Calculated properties

| formula | space group | system | method | remark | result | measured |
|---|---|---|---|---|---|---|
| cubic Sc2Hf2O7 | Fd-3m | - | SCAN+rVV10 | - | heat of formation -3.76 eV/atom | - |
| cubic NbVMo2 | Fm-3m | - | HSE06 | - | near-Fermi-level density of states (DOS, window half-width ≈ 0.2 eV) 0.545 states/eV per atom; average electron speed at the Fermi level 7.989 10⁵ m/s; modulus of rigidity (Hill average) 67.33 GPa; Young's modulus (Voigt–Reuss–Hill average) 184.8 GPa; elastic tensor component C11 420.4 GPa; elastic tensor component C12 152.5 GPa | - |
| columbite TiO2 | - | applied [001]–[100] shear of +5.4% | PBEsol | without LO-TO splitting | top zone-centre optical mode 805 cm-1 | unstrained TiO2 (rutile, P42/mnm): highest zone-centre phonon = 826 cm⁻¹ (single crystal, B2g mode) |
| monoclinic LiMnO2 | P2/c | - | PBEsol+DMFT | - | largest local d moment surviving at long times in the paramagnet 3.859 μB; maximum instantaneous local moment of a d shell 3.941 μB | - |
| Ta2SiGe3 | Cm | on the lattice of Mo2SiGe3 | PBEsol | - | near-Fermi-level density of states (DOS, window half-width ≈ 0.2 eV) 0.255 states/eV per atom; orientationally averaged unscreened plasma frequency 5.762 eV; direction-averaged resistivity scaling figure of merit (ρ0λ) 13.18 10⁻¹⁶ Ω m² | - |
| hexagonal Ta4ZnC2P | P-6m2 | - | HSE06 | - | lowest ω_opt(Γ) (< 0 if imaginary) 77.56 cm-1 | - |
| LaCaAuAg | F-43m | - | HSE06 | - | calculated band-gap energy 0.00 eV | - |
| tetragonal Cs2N3I | P4/mbm | - | PBEsol | - | heat of formation -0.73 eV/atom | - |